DFT results

| crystal | case | theory | remark | result |
|---|---|---|---|---|
| aqueous-phase [Ga(C$_{4}$H$_{3}$O$_{6}$)(H$_{2}$O)$_{3}$] | octahedral, singlet, ligand bound by 1 alcohol O and 2 carboxyl O, protonated at alcohol O; ligand, in any protonation state: L-tartrate | ωB97M-V/SMD//B3LYP-D4 with no outer waters | - | HOMO energy -9.477 eV; LUMO energy (may be a diffuse state) 0.460 eV; continuum solvation energy -366.2 kJ/mol; dipole moment 27.61 D |
| TiN(001)/m-HfO$_{2}$(010)/TiN(001) stack with 3.7 extra O atoms per nm² | Hf atom (bonded to 6 O at 2.06 to 2.19 Å; 2.6 Å from the defect's centre; 2.9 Å into the monoclinic HfO2(010) from the electrode's outer plane) at interstitial H (2.2 Å into the monoclinic HfO2(010) from the electrode's outer plane) in a stack | r²SCAN | one small model of the interface | Bader charge of Hf (ground state) 2.73 e; gain of electrons on the atom with a core hole (in the bands within about 1 eV of the Fermi level) 0.36 |
| COH adsorbed on Si-terminated IrSi(011) (axes b < a < c) | - | rev-vdW-DF2 | - | net Bader charge on the adsorbate -0.09 e; work function change on adsorption (one adsorbate per 1.57 nm²) -0.38 eV; highest harmonic wavenumber of the adsorbate 3522 cm-1 |
| amorphous SiBCN with 8% H (modelled as Si28B24N54C8H10) | reaction Si-N + NH3 → Si-NH2 + H-N of one molecule with one Si-N bond, at one 1.84 Å bond picked for a low transition state and for a low product, with the attacked Si bonded to 4 N, and the leaving N to 3 Si at angles of 108° and 129° to the bond, with the molecule beside it, before it reacts | r2SCAN+rVV10 | the glass is a bond-switching model | Bader charge of the attacked Si 3.07 e; Bader charge of the leaving N -2.27 e; Bader charge of the molecule's N -1.35 e; Bader charge of the transferred H 0.46 e |
| gaseous WBr⁻ | anion of: tungsten monobromide | ωB97M-V//ωB97X-D3(BJ) | a ground state's spin is unsure | ground-state spin multiplicity 5 |
| reaction Co(Cp)* → Co(cyclo[CCHCHCHCH])* + H* on Al/Co-terminated CoAl(110) | - | RPBE//rev-vdW-DF2 | this method puts whole depositions too far uphill; may include the slab's own magnetism | reaction energy (each species adsorbed separately) 0.63 eV |
| Cu$_{2}$O(100) with 5.6×10¹⁴ cm⁻² bridging OH (copper native oxide model) | reaction O-H* + Mo(NtBu)2(NMe2)2 → O-Mo(NtBu)2(NMe2)* + HNMe2 (Mo(NtBu)2(NMe2)2 = bis(tert-butylimido)bis(dimethylamido)molybdenum), simulation cell cross-section 1.43 nm² | r2SCAN+rVV10 | - | length of the new Mo-O bond in the product 1.91 Å |
| the gas-phase dissociative electron attachment e⁻ + AlHBr2 → AlBr2 + H⁻ | - | PBE0-D3(BJ)//ωB97X-D3(BJ) | not checked against measurements | thermochemical threshold energy at 0 K 2.69 eV |